Simulation summary

Task: estimate the DFT (r2SCAN) result for the (0001) surface of hcp Mn (space group P63/mmc) (8.0 Å film) (remark: doubtful: it includes the strain energy of another functional's geometry).
Answer: surface energy per unit area 2.74 J m-2

Q: What does DFT (PBEsol) give for the (100) surface of NbWSi4 (space group Cmmm) (4.6 Å film)?
A: The surface energy per unit area is 2.28 J m-2.

Task: estimate the RPBE result for the (1 0 0) orthorhombic Ni<sub>2</sub>GeSi surface (space group Pmn2<sub>1</sub>, #31) (6.8 Å thick film) (remark: doubtful: it includes the strain energy of another functional's geometry).
Answer: surface energy per unit area 1.41 J m-2

Task: estimate the PET-OMat-S+D3(BJ) (machine-learned potential) result for the (11-20) trigonal LiNbO<sub>3</sub> surface (10.3 Å thick film).
Answer: surface energy per unit area 1.30 J m-2

Q: What does PET-OMat-S (machine-learned potential) give for the (1 1 0) tetragonal CuPt surface (space group P4/mmm, #123) (9.8 Å thick film)?
A: The surface energy per unit area is 1.75 J m-2.

Q: What does PET-MAD-S 1.6 (machine-learned potential) give for the (100) surface of Hf4AgCu (space group C2/m) (11.3 Å film)?
A: The surface energy per unit area is 2.73 J m-2.

Q: What does SevenNet-l3i5 (machine-learned potential) give for the (0 1 0) monoclinic IrPtSi<sub>2</sub> surface (space group P2<sub>1</sub>/m, #11) (7.1 Å thick film)?
A: The surface energy per unit area is 1.41 J m-2.

Q: What does DFT (PBE) give for the (1 0 0) tetragonal SrAl<sub>4</sub> surface (space group I4/mmm, #139) (4.4 Å thick film) (remark: doubtful: it includes the strain energy of another functional's geometry)?
A: The surface energy per unit area is 0.92 J m-2.

Q: What does DFT (PBEsol) give for the (1 0 1) L10 MgIn surface (13.1 Å thick film) (remark: doubtful: it includes the strain energy of another functional's geometry)?
A: The surface energy per unit area is 0.57 J m-2.

Task: estimate the DFT (r2SCAN) result for the (110) surface of AlN (space group F-43m) (13.8 Å film) (remark: doubtful: it includes the strain energy of another functional's geometry).
Answer: surface energy per unit area 2.56 J m-2

Task: estimate the PET-MAD-S 1.6 (machine-learned potential) result for the (1 0 0) orthorhombic In<sub>2</sub>AlAs<sub>3</sub> surface (space group Imm2, #44) (6.3 Å thick film).
Answer: surface energy per unit area 0.70 J m-2

Task: estimate the rev-vdW-DF2 result for the (1 0 0) orthorhombic Cu<sub>2</sub>GeTe<sub>3</sub> surface (space group Imm2, #44) (8.5 Å thick film) (remark: doubtful: it includes the strain energy of another functional's geometry).
Answer: surface energy per unit area 0.39 J m-2

Q: What does PW91 give for the (1 0 0) orthorhombic Co<sub>2</sub>Pd surface (space group Immm, #71) (6.5 Å thick film) (remark: doubtful: it includes the strain energy of another functional's geometry)?
A: The surface energy per unit area is 1.90 J m-2.

Q: What does DFT (PBE) give for the (11-20) trigonal MgCdZn<sub>2</sub>S<sub>4</sub> surface (space group P3m1, #156) (9.8 Å thick film) (remark: doubtful: it includes the strain energy of another functional's geometry)?
A: The surface energy per unit area is 0.40 J m-2.

Q: What does CHGNet 0.3.0 (machine-learned potential) give for the (0 0 1) tetragonal WSi<sub>2</sub> surface (space group I4/mmm, #139) (3.9 Å thick film)?
A: The surface energy per unit area is 0.83 J m-2.

Task: estimate the DFT (PBE) result for the (11-20) surface of CdPbSeTe (space group P3m1) (9.2 Å film).
Answer: surface energy per unit area 0.14 J m-2

Q: What does r2SCAN+D4 give for the (10-10) surface of wurtzite CdTe (space group P63mc) (8.1 Å film)?
A: The surface energy per unit area is 0.30 J m-2.

Q: What does vdW-DF give for the (1 0 0) orthorhombic Ag<sub>2</sub>CuSn surface (space group Pmn2<sub>1</sub>, #31) (6.9 Å thick film) (remark: doubtful: it includes the strain energy of another functional's geometry)?
A: The surface energy per unit area is 0.51 J m-2.

Task: estimate the MACE-MPA-0 (machine-learned potential) result for the (0 1 0) monoclinic GeSi<sub>2</sub>N<sub>4</sub> surface (space group P2<sub>1</sub>/m, #11) (7.5 Å thick film).
Answer: surface energy per unit area 2.29 J m-2

Q: What does DFT (PBEsol) give for the (1 1 0) monoclinic InTe surface (space group C2/m, #12) (8.3 Å thick film)?
A: The surface energy per unit area is 0.22 J m-2.

Task: estimate the DFT (PBE) result for the (1 0 0) rutile RuO<sub>2</sub> surface (4.5 Å thick film) (remark: doubtful: it includes the strain energy of another functional's geometry).
Answer: surface energy per unit area 1.38 J m-2

Q: What does DFT (LDA) give for the (11-20) trigonal Sr<sub>2</sub>H<sub>3</sub>I surface (space group P-3m1, #164) (4.2 Å thick film) (remark: doubtful: it includes the strain energy of another functional's geometry)?
A: The surface energy per unit area is 0.51 J m-2.

Q: What does DFT (r2SCAN) give for the (10-10) trigonal WMo<sub>2</sub> surface (space group P-3m1, #164) (7.7 Å thick film) (remark: doubtful: it includes the strain energy of another functional's geometry)?
A: The surface energy per unit area is 3.37 J m-2.

Q: What does rev-vdW-DF2 give for the (0 0 1) MoPt2-type VPt<sub>2</sub> surface (space group Immm, #71) (12.6 Å thick film)?
A: The surface energy per unit area is 2.65 J m-2.

Q: What does DFT (PBE) give for the (1 0 0) tetragonal Ir<sub>3</sub>Rh surface (space group I4/mmm, #139) (7.6 Å thick film) (remark: doubtful: it includes the strain energy of another functional's geometry)?
A: The surface energy per unit area is 2.81 J m-2.

Q: What does PET-MAD-S 1.6 (machine-learned potential) give for the (0 0 1) pyrite-type PtSb<sub>2</sub> surface (6.5 Å thick film)?
A: The surface energy per unit area is 0.90 J m-2.

Q: What does DFT (r2SCAN) give for the (1 1 0) tetragonal SrPd<sub>2</sub>BiP surface (space group I4mm, #107) (4.4 Å thick film)?
A: The surface energy per unit area is 0.61 J m-2.

Q: What does DFT (PBE) give for the (11-20) trigonal Rb<sub>2</sub>PdC<sub>2</sub> surface (space group P-3m1, #164) (5.5 Å thick film)?
A: The surface energy per unit area is 0.20 J m-2.

Q: What does PET-MAD-S 1.6 (machine-learned potential) give for the (11-20) trigonal Ti<sub>2</sub>C surface (space group R-3m, #166) (4.6 Å thick film)?
A: The surface energy per unit area is 3.17 J m-2.

Q: What does DFT (r2SCAN) give for the (1 1 1) cubic Ru surface (space group Fm-3m, #225) (8.7 Å thick film)?
A: The surface energy per unit area is 2.59 J m-2.

Q: What does PBE+D3 give for the (1 1 0) zincblende GaP surface (9.6 Å thick film) (remark: doubtful: it includes the strain energy of another functional's geometry)?
A: The surface energy per unit area is 0.97 J m-2.
In the lab, it shows a surface energy of 1.5 J/m² (single crystal, (110) face, indentation bend fracture).

Q: What does DFT (PBE) give for the (1 0 0) tetragonal LaSbTe surface (space group P4/nmm, #129) (8.8 Å thick film)?
A: The surface energy per unit area is 0.64 J m-2.